Calculated properties

Crystal; Symmetry; Method; Result
tetragonal ordered Cd0.5Zn0.5S; I-42d, no. 122; DFT-r2SCAN; "DOS effective mass m_d* of the conduction band 0.18 mₑ; CB effective density of states at 300 K 1.9e+18 per cm³; energy of the next conduction band above the lowest one 1.67 eV; hole effective mass 0.84 mₑ; valence band DOS mass 1.6 mₑ; N_v at 300 K 5e+19 per cm³"
trigonal Ca3Cu2Zn2As4; P-3m1, no. 164; DFT-r2SCAN; "DOS effective mass m_d* of the conduction band 0.53 mₑ; CB effective density of states at 300 K 9.6e+18 per cm³; energy of the next conduction band above the lowest one 0.15 eV; hole effective mass 0.24 mₑ; valence band DOS mass 0.55 mₑ; N_v at 300 K 1e+19 per cm³"
monoclinic YIn3S6; P2_1/m, no. 11; DFT-r2SCAN; "DOS effective mass m_d* of the conduction band 0.23 mₑ; CB effective density of states at 300 K 2.7e+18 per cm³; energy of the next conduction band above the lowest one 0.41 eV; hole effective mass 1.4 mₑ; valence band DOS mass 2.7 mₑ; N_v at 300 K 1.1e+20 per cm³"
triclinic C14H15NO6; P-1, no. 2; r2SCAN+rVV10; "DOS effective mass m_d* of the conduction band 13 mₑ; CB effective density of states at 300 K 1.1e+21 per cm³; energy of the next conduction band above the lowest one 0.11 eV; valence band DOS mass 15 mₑ; N_v at 300 K 1.4e+21 per cm³; valence-band separation E_v1 − E_v2 0.12 eV"
monoclinic V2O3(SO4)2; P2_1/c, no. 14; DFT-r2SCAN; "DOS effective mass m_d* of the conduction band 12 mₑ; CB effective density of states at 300 K 1.1e+21 per cm³; energy of the next conduction band above the lowest one 0.00 eV; hole effective mass 9.2 mₑ; valence band DOS mass 9.0 mₑ; N_v at 300 K 6.7e+20 per cm³"
triclinic Tl2GeSe3; P-1, no. 2; r2SCAN+rVV10; "DOS effective mass m_d* of the conduction band 1.2 mₑ; CB effective density of states at 300 K 3.3e+19 per cm³; energy of the next conduction band above the lowest one 0.49 eV; hole effective mass 0.81 mₑ; valence band DOS mass 1.7 mₑ; N_v at 300 K 5.6e+19 per cm³"
monoclinic Tl2LaNpS4; P2/m, no. 10; r2SCAN+rVV10; "DOS effective mass m_d* of the conduction band 4.5 mₑ; CB effective density of states at 300 K 2.4e+20 per cm³; energy offset of the next same-spin conduction band 0.01 eV; hole effective mass 1.4 mₑ; valence band DOS mass 2.0 mₑ; N_v at 300 K 6.8e+19 per cm³"
monoclinic silica (SiO2); C2/c, no. 15; DFT-r2SCAN; "DOS effective mass m_d* of the conduction band 0.62 mₑ; CB effective density of states at 300 K 1.2e+19 per cm³; energy of the next conduction band above the lowest one 2.89 eV; hole effective mass 6.4 mₑ; valence band DOS mass 14 mₑ; N_v at 300 K 1.3e+21 per cm³"
monoclinic C19H16ClRh; C2, no. 5; r2SCAN+rVV10; "DOS effective mass m_d* of the conduction band 12 mₑ; CB effective density of states at 300 K 1e+21 per cm³; energy of the next conduction band above the lowest one 0.28 eV; valence band DOS mass 18 mₑ; N_v at 300 K 1.9e+21 per cm³; valence-band separation E_v1 − E_v2 0.47 eV"
orthorhombic CsRbZnF5; Pmmm, no. 47; DFT-r2SCAN; "DOS effective mass m_d* of the conduction band 25 mₑ; CB effective density of states at 300 K 3.1e+21 per cm³; hole effective mass 2.4 mₑ; valence band DOS mass 7.0 mₑ; N_v at 300 K 4.6e+20 per cm³; energy offset ΔE to the next same-spin valence band 0.64 eV"
cubic Rb2ThTeO6; Fm-3m, no. 225; DFT-r2SCAN; "DOS effective mass m_d* of the conduction band 1.3 mₑ; CB effective density of states at 300 K 3.9e+19 per cm³; energy of the next conduction band above the lowest one 1.79 eV; hole effective mass 2.5 mₑ; valence band DOS mass 9.7 mₑ; N_v at 300 K 7.6e+20 per cm³"
monoclinic Mn3Pa2O8; C2/m, no. 12; r2SCAN+U; "DOS effective mass m_d* of the conduction band 3.9 mₑ; CB effective density of states at 300 K 2e+20 per cm³; energy offset of the next same-spin conduction band 0.07 eV; hole effective mass 10 mₑ; valence band DOS mass 9.3 mₑ; N_v at 300 K 7.1e+20 per cm³"
orthorhombic KNd(CO3)2; Pmn2_1, no. 31; DFT-r2SCAN; "DOS effective mass m_d* of the conduction band 2.3 mₑ; CB effective density of states at 300 K 8.6e+19 per cm³; energy of the next conduction band above the lowest one 0.05 eV; hole effective mass 5.3 mₑ; valence band DOS mass 11 mₑ; N_v at 300 K 9.5e+20 per cm³"
GeTe2F12; Pnnm; DFT-r2SCAN; "DOS effective mass m_d* of the conduction band 1.7 mₑ; CB effective density of states at 300 K 5.7e+19 per cm³; energy of the next conduction band above the lowest one 0.17 eV; hole effective mass 3.3 mₑ; valence band DOS mass 5.4 mₑ; N_v at 300 K 3.2e+20 per cm³"
rhombohedral Cs4ZnP2; R-3m, no. 166; r2SCAN+rVV10; "DOS effective mass m_d* of the conduction band 0.33 mₑ; CB effective density of states at 300 K 4.7e+18 per cm³; energy of the next conduction band above the lowest one 0.91 eV; hole effective mass 1.5 mₑ; valence band DOS mass 2.8 mₑ; N_v at 300 K 1.2e+20 per cm³"
cubic Fr2PdH6; Fm-3m, no. 225; DFT-r2SCAN; "DOS effective mass m_d* of the conduction band 2.5 mₑ; CB effective density of states at 300 K 9.9e+19 per cm³; energy of the next conduction band above the lowest one 1.33 eV; hole effective mass 2.3 mₑ; valence band DOS mass 10 mₑ; N_v at 300 K 8.5e+20 per cm³"
BaNpMoO6; P312; DFT-r2SCAN; "DOS effective mass m_d* of the conduction band 7.9 mₑ; CB effective density of states at 300 K 5.5e+20 per cm³; energy offset of the next same-spin conduction band 0.01 eV; hole effective mass 36 mₑ; valence band DOS mass 27 mₑ; N_v at 300 K 3.5e+21 per cm³"
monoclinic K2Rh2GeO6; C2/m, no. 12; DFT-r2SCAN; "DOS effective mass m_d* of the conduction band 8.1 mₑ; CB effective density of states at 300 K 5.8e+20 per cm³; energy of the next conduction band above the lowest one 0.32 eV; hole effective mass 17 mₑ; valence band DOS mass 34 mₑ; N_v at 300 K 5e+21 per cm³"
triclinic C30H30N2O16Y2; P-1, no. 2; r2SCAN+rVV10; "DOS effective mass m_d* of the conduction band 13 mₑ; CB effective density of states at 300 K 1.1e+21 per cm³; energy of the next conduction band above the lowest one 0.15 eV; hole effective mass 17 mₑ; valence band DOS mass 12 mₑ; N_v at 300 K 1e+21 per cm³"
monoclinic CaNd2Po4; P2/m, no. 10; r2SCAN+rVV10; "DOS effective mass m_d* of the conduction band 0.52 mₑ; CB effective density of states at 300 K 9.5e+18 per cm³; energy of the next conduction band above the lowest one 0.05 eV; hole effective mass 0.48 mₑ; valence band DOS mass 0.63 mₑ; N_v at 300 K 1.3e+19 per cm³"
trigonal TlGaUBr6; P-31c, no. 163; r2SCAN+U; "DOS effective mass m_d* of the conduction band 12 mₑ; CB effective density of states at 300 K 1e+21 per cm³; energy offset of the next same-spin conduction band 0.00 eV; absolute energy difference between the majority- and minority-spin conduction band edges 1.00 eV; hole effective mass 1.1 mₑ; valence band DOS mass 0.65 mₑ"
BaV(PO4)2; P-1; r2SCAN+U; "DOS effective mass m_d* of the conduction band 4.8 mₑ; CB effective density of states at 300 K 2.6e+20 per cm³; energy offset of the next same-spin conduction band 0.00 eV; absolute energy difference between the majority- and minority-spin conduction band edges 0.80 eV; hole effective mass 5.2 mₑ; valence band DOS mass 4.6 mₑ"
orthorhombic Li5FeF8; Cmmm, no. 65; r2SCAN+U; "DOS effective mass m_d* of the conduction band 48 mₑ; CB effective density of states at 300 K 8.3e+21 per cm³; energy offset of the next same-spin conduction band 0.01 eV; valence band DOS mass 26 mₑ; N_v at 300 K 3.3e+21 per cm³; energy offset ΔE to the next same-spin valence band 0.16 eV"
tetragonal K2BeSnS4; I-4, no. 82; r2SCAN+rVV10; "DOS effective mass m_d* of the conduction band 0.57 mₑ; CB effective density of states at 300 K 1.1e+19 per cm³; energy of the next conduction band above the lowest one 1.17 eV; hole effective mass 0.93 mₑ; valence band DOS mass 0.92 mₑ; N_v at 300 K 2.2e+19 per cm³"
triclinic C17H16N2S3; P-1, no. 2; r2SCAN+rVV10; "DOS effective mass m_d* of the conduction band 2.9 mₑ; CB effective density of states at 300 K 1.2e+20 per cm³; energy of the next conduction band above the lowest one 0.02 eV; hole effective mass 8.0 mₑ; valence band DOS mass 7.4 mₑ; N_v at 300 K 5e+20 per cm³"
SrCa(OH)2Br2; P3m1; DFT-r2SCAN; "DOS effective mass m_d* of the conduction band 0.37 mₑ; CB effective density of states at 300 K 5.6e+18 per cm³; energy of the next conduction band above the lowest one 0.89 eV; hole effective mass 2.6 mₑ; valence band DOS mass 4.8 mₑ; N_v at 300 K 2.7e+20 per cm³"
monoclinic MgAs2Se4; C2/m, no. 12; DFT-r2SCAN; "DOS effective mass m_d* of the conduction band 0.23 mₑ; CB effective density of states at 300 K 2.7e+18 per cm³; energy of the next conduction band above the lowest one 0.59 eV; hole effective mass 0.69 mₑ; valence band DOS mass 3.6 mₑ; N_v at 300 K 1.7e+20 per cm³"
rhombohedral Na2LiCrBr6; R3, no. 146; r2SCAN+U+rVV10; "DOS effective mass m_d* of the conduction band 8.9 mₑ; CB effective density of states at 300 K 6.7e+20 per cm³; energy offset of the next same-spin conduction band 0.02 eV; absolute energy difference between the majority- and minority-spin conduction band edges 1.55 eV; hole effective mass 4.6 mₑ; valence band DOS mass 5.4 mₑ"
Cs2LiP; Cmcm; r2SCAN+rVV10; "DOS effective mass m_d* of the conduction band 0.26 mₑ; CB effective density of states at 300 K 3.4e+18 per cm³; energy of the next conduction band above the lowest one 0.16 eV; hole effective mass 2.7 mₑ; valence band DOS mass 3.5 mₑ; N_v at 300 K 1.7e+20 per cm³"
rhombohedral thallium antimony telluride (TlSbTe2); R-3m, no. 166; r2SCAN+rVV10; "DOS effective mass m_d* of the conduction band 0.12 mₑ; CB effective density of states at 300 K 9.9e+17 per cm³; energy of the next conduction band above the lowest one 0.53 eV; hole effective mass 0.12 mₑ; valence band DOS mass 0.10 mₑ; N_v at 300 K 8.3e+17 per cm³"
triclinic Li6ReO6; P-1, no. 2; DFT-r2SCAN; "DOS effective mass m_d* of the conduction band 3.0 mₑ; CB effective density of states at 300 K 1.3e+20 per cm³; energy offset of the next same-spin conduction band 0.14 eV; absolute energy difference between the majority- and minority-spin conduction band edges 0.35 eV; hole effective mass 3.8 mₑ; valence band DOS mass 3.2 mₑ"
orthorhombic NaPbBr2Cl; Cmcm, no. 63; r2SCAN+rVV10; "DOS effective mass m_d* of the conduction band 0.73 mₑ; CB effective density of states at 300 K 1.6e+19 per cm³; energy of the next conduction band above the lowest one 0.87 eV; hole effective mass 3.1 mₑ; valence band DOS mass 7.5 mₑ; N_v at 300 K 5.1e+20 per cm³"